DFT results

| formula | symmetry | case | functional | remark | result |
|---|---|---|---|---|---|
| amorphous mixed oxide of indium, gallium and zinc in the atomic proportions 4:2:3 | - | In atom (bonded to 4 O and 1 H; to 4 O without the defect; 2.18 Å from the defect) at interstitial H (charge -1; as H on metal; nearest metals In at 1.8 Å, In at 2.2 Å, Zn at 2.4 Å, In at 2.5 Å and In at 3.1 Å) | LAK on r²SCAN geometries | such values missed their lab check, which had only other elements; a learned potential made the glass; usually not the lowest form at this charge | nuclear quadrupole interaction constant C_Q(¹¹⁵In) 140 MHz |
| slab model of the orthorhombic Pca21 ZrO2 (010) surface (free-standing, 6 cation layers) | - | polar axis c, with 1 × (O added as a peroxide) on each face per 27 Å² cell | r²SCAN+rVV10 | not checked against measurements | mean d(M–O_2c) at the surface 2.04 angstrom; average net atomic charge (Bader) of surface oxygen with 2 cation neighbors -1.25 e; mean d(M–O_3c) at the surface 2.13 angstrom; average net atomic charge (Bader) of surface oxygen with 3 cation neighbors -1.33 e; mean d(M–O_4c) at the surface 2.21 angstrom; average net atomic charge (Bader) of surface oxygen with 4 cation neighbors -1.35 e |
| antipolar orthorhombic (Pbca) Hf0.5Zr0.5O2 doped with 18.8 cat.% Sc, charge-compensated by oxygen vacancies on 4.69% of the O sites | - | stress-free, one quasi-random Hf13Zr13Sc6O61 cell | PBEsol | not checked against measurements | shortest edge length of the pseudo-cubic unit cell 5.040 angstrom; intermediate edge length of the pseudocubic cell 5.076 angstrom; longest pseudocubic lattice constant 5.153 angstrom |
| moly disilicide | I4/mmm, no. 139 | unsupported 0.78-nm-thick nanosheet with (001) faces, made, 6 atomic layers, both faces Si-terminated and cut 1.29 Å above the next Mo layer, with 9.7 N atoms/nm² adsorbed in an ordered layer on the top face | PBEsol on rescaled r²SCAN geometries | not checked against measurements | E_ads per N atom (vs. ½ N2, negative = exothermic, ZPE excluded) -0.63 eV |